With HSE06+BSE, we obtain for rhombohedral sodium gallate (NaGaO2) [R-3m, #166] a median energy of optical transitions of 6.630 eV.